Within r2SCAN+D3(BJ)-ATM, Sc6CuP2 (P-62m) is found to have a net spin moment of 0.60 μB per atom.
Sr2MnSnO6 (I4/m) (-1.2% biaxial strain in the (001) plane) was studied in WC, where its net spin moment equals 0.30 μB per atom.
AgMn$_2$InTe$_4$ (I-42m, #121) (under biaxial strain of +1.5% in the (001) plane) was studied in r²SCAN, where its net spin moment equals 0.00 μB per atom.
HfV$_3$C$_2$N$_2$ (P3m1, #156) (lattice fixed to that of HfTa$_3$C$_2$N$_2$) was studied in r2SCAN-L, where its net spin moment equals 0.37 μB per atom.
Within rMS-RPBEl, Rh3NiGa2 (P-3m1) (+2.25% shear strain between [0001] and [11-20]) is found to have a net spin moment of 0.29 μB per atom.
Within optB86b-vdW, Au$_2$TiAl (P4/mmm, #123) is found to have a net spin moment of 0.18 μB per atom.
Within HSE, NiCu (R-3m, #166) is found to have a net spin moment of 0.43 μB per atom.
Co$_7$Ag (Fm-3m, #225) was studied in HSE, where its net spin moment equals 1.80 μB per atom.
Within DFT-LDA, FeNiP (P4/nmm, #129) is found to have a net spin moment of 0.32 μB per atom.
Cd$_5$Mn$_3$Se$_4$Te$_4$ (R3m, #160) (lattice fixed to that of Cd$_5$Zn$_3$Se$_4$Te$_4$) was studied in HSEsol, where its net spin moment equals 0.94 μB per atom.
TaNiCo$_4$ (F-43m, #216) was studied in optB88-vdW, where its net spin moment equals 0.63 μB per atom.
Within OFR2, Li$_3$UO$_4$ (I4/mmm, #139) (+2% [100] uniaxial strain) is found to have a net spin moment of 0.12 μB per atom.
Within HSE, Pt$_2$CoIn (P4/mmm, #123) is found to have a net spin moment of 0.53 μB per atom.
SrMn$_2$P$_2$ (P-3m1, #164) was studied in PBEsol+SOC, where its net spin moment equals 0.70 μB per atom.
ScNb$_2$Mn$_3$ (P4/mmm, #123) (under an applied pressure of 8 GPa) was studied in GGA-PBEsol, where its net spin moment equals 0.16 μB per atom.
Measurements on unstrained FeGe (B20, P213) find a saturation moment per atom of 0.5 μB (bulk, field-saturated helimagnet). hexagonal FeGe (P6/mmm) (+3% biaxial strain in the (10-10) plane) was studied in HSE, where its net spin moment equals 1.37 μB per atom.